Computed values

formula, symmetry, method, calculated electronic band gap [eV]
tetragonal PtRuCaSi2, "I-4m2, No. 119", r2SCAN meta-GGA, 0.0
rhombohedral FeYbF6, "R-3, No. 148", HSE06 hybrid DFT, 5.2